CaY₅Se₆ [C2/m]
functional: DFT (r2SCAN)
closest Ca–Se contact distance: 2.88 Å
closest Y–Se contact distance: 2.88 Å